{"formula": "ZnTe (F-43m) with Cu on 3.12% of the Zn sites (5.6×10²⁰ cm⁻³)", "case": "periodic array of neutral dopants, at the undoped r2SCAN+rVV10 lattice, no spin-orbit coupling", "xc": "TASK on r2SCAN geometries", "remark": "not checked against measurements", "majority-spin Cu d level center in the VB relative to the VBM [eV]": -0.47, "bottom of the majority-spin Cu d level in the valence band (above the valence band edge) [eV]": -0.71, "highest energy of the majority-spin Cu d-derived level in the valence band, above the VBM [eV]": -0.26, "occupation of the Cu d state in the valence band, majority-spin channel [%]": 100, "share on Cu of the majority-spin Cu d level in the valence band [%]": 31}